Calculated properties

[r2SCAN] Bi/F-terminated diamond(111) interface: specific interface energy γi = -5.33 J m-2